{"formula": "AgTa4Te8", "sg": "R-3m", "xc": "r2SCAN+rVV10", "avg. Bader vol. (Ag) [Å^3]": 21.1, "avg. Bader vol. (Ta) [Å^3]": 15.8, "avg. Bader vol. (Te) [Å^3]": 34.5}
{"formula": "CsV2SbO8", "sg": "P21/c", "xc": "r²SCAN", "convex hull distance ΔE_hull [meV atom⁻¹]": 8, "E_coh per atom [eV atom⁻¹]": 5.20, "density ρ [g/cm^3]": 4.08, "SOC-corrected formation energy [eV atom⁻¹]": -2.260}